Computed values

zinc-blende GaP [F-43m], Ru on Ga's site, charge -1, spin 1, about C3v symmetry, nucleus: Ga with 4 P at 2.37 to 2.38 Å, 3.84 Å from the atom with the most spin, mean of 3 alike by HSE06 (remark: the ground state is unsure; the isotropic part lacks core polarization) -> isotropic ⁶⁹Ga hyperfine coupling a 59.0 MHz, axial ⁶⁹Ga hyperfine coupling b (A∥ = a + 2b) 2.16 MHz
the reaction Si2H6* → 2 SiH3* on Co/Si-terminated CoSi(100) precovered with 3.4 CO per nm², 1.17 nm² cell by harmonic transition-state theory on r²SCAN+rVV10//rev-vdW-DF2 (remark: the same calculation in rev-vdW-DF2 missed its lab check on clean surfaces' barriers; the slab's lower magnetic state isn't used) -> log10 of the backward rate constant in s⁻¹ (300 °C, per site at unit coverages) 2.9, log10 of the reaction probability per collision from the gas (300 °C, if the layer doesn't block it) 0.0
GaN, Li–Mg defect pair (Li_Ga–Mg_Ga), charge -1, C1 but nearly Cs symmetry, local vibrational mode: the 3rd highest of 5, mostly of atoms other than the defect's Li, in a phonon gap by RPBE at r²SCAN's lattice (remark: its lab check passed, but had no case like this) -> harmonic wavenumber 443 cm-1
amorphous InZnO_x (In/Zn = 1/5), Zn atom (bonded to 3 O and 1 H; to 4 O without the defect; 1.73 Å from the defect) at an O vacancy holding one H (charge +1; as H on metal; the missing O was bonded to 4 Zn; nearest metals Zn at 1.9 Å, Zn at 2.0 Å, Zn at 2.1 Å, Zn at 2.1 Å and Zn at 3.5 Å) by r2SCAN (remark: not checked against measurements; a learned potential made the glass; without the cell's charged background, about 0.2 eV higher per unit of positive charge; with the core hole its sign may differ) -> initial-state Zn 1s binding-energy shift (relative to its element's mean in the defect-free film) 0.86 eV, initial-state Zn 1s binding-energy shift (relative to the same atom without the defect) 0.97 eV
TaAs [I41md], self-supporting film (orientation (001), thickness 1.17 nm), non-symmetric slab, 8 layers of atoms, tantalum-terminated upper face decorated with ordered hydrogen adatoms (8.4 nm⁻²), at 300 K, current parallel to the less resistive <100> axis in the film plane by PBEsol + non-self-consistent spin-orbit coupling on rescaled r²SCAN geometries (remark: not checked against measurements) -> ballistic conductance per width (Fermi level shifted by -0.2 eV) 7.30 G₀/nm, ballistic conductance per width (Fermi level shifted by -0.1 eV) 7.77 G₀/nm, ballistic conductance per width (Fermi level shifted by +0.1 eV) 4.96 G₀/nm, ballistic conductance per width (Fermi level shifted by +0.2 eV) 4.13 G₀/nm
amorphous InGaO_x (In/Ga = 2/1), Ga atom (bonded to 4 O; 2.70 Å from the defect) at interstitial H (charge +1; as a hydroxyl; nearest metals In at 2.3 Å, Ga at 2.4 Å, Ga at 2.7 Å, In at 3.0 Å and In at 3.2 Å) by HSE06 on r²SCAN geometries (remark: such values missed their lab check; a learned potential made the glass) -> quadrupole coupling C_Q of ⁷¹Ga -20.2 MHz
In atom dissolved interstitially in amorphous In2O3, Fermi energy at midgap by r2SCAN (remark: not checked against measurements; a learned potential made the glass) -> most stable charge state 3 e
GaAs, Cu–Li defect pair (Cu_Ga–Li_i), -1 charge state, C_3v configuration by RPBE at r²SCAN's lattice -> bond length Li-Cu (at the defect, 64-site cell, one k-point) 2.405 Å
α-cristobalite SiO2(101) with 4.9 NH2 per nm², etch step (*O)2SiF2 + H2O(g) → (*O)SiF2(OH) + *OH (H2O breaking the Si-O back bond; once the site has reacted with 1 HF), 1.63 nm² cell by HSE06-D3(BJ)//r²SCAN+rVV10 with a ωB97M-V cluster correction (remark: r2SCAN+rVV10 missed its lab check on barriers; the surface is metastable, as it has a lower form) -> activation barrier (from the adsorbed state) 1.42 eV, transition-state energy (relative to the separated reactants) 0.98 eV, reverse barrier 0.88 eV
amorphous In-Zn oxide (In:Zn = 1:3), In atom (bonded to 5 O; to 6 O without the defect; 2.34 Å from the defect) at an O vacancy holding one H (charge -1; as H on metal; the missing O was bonded to 2 In and 2 Zn; nearest metals Zn at 2.1 Å, In at 2.2 Å, In at 2.3 Å, Zn at 2.8 Å and Zn at 3.0 Å) by r2SCAN (remark: such values missed their lab check, which had only other elements; a learned potential made the glass; it may ionize in a larger cell; metals trap two of the electrons, and in HSE06 such forms are almost never as stable as charge +1) -> quadrupole coupling C_Q of ¹¹⁵In 258 MHz, field-gradient asymmetry η 0.30
individual ruthenium atom adsorbed on Cu(111) with 1/4 ML of ruthenium embedded in the first atomic layer by PBEsol (remark: the same calculation in r2SCAN+rVV10 missed its lab check on metal adatoms; the adatom is metastable, as it's lower once it enters or rearranges the surface; functionals disagree on its spin; the added element's arrangement is assumed) -> adsorption energy from the free atom (negative if bound) -5.104 eV
Al(CH3CH(CH2)CH3)2(Me-amd) adsorbed on Al/Cu-terminated η2-CuAl(001) (axes b < c < a), Me-amd: N,N'-dimethylacetamidinate by rev-vdW-DF2 (remark: some starts fell apart, so it may be short-lived) -> zero-point energy change on adsorption 0.01 eV, net Bader charge on the adsorbate -1.67 e, work function change on adsorption (one adsorbate per 1.48 nm²) -0.19 eV, highest harmonic wavenumber of the adsorbate 3009 cm-1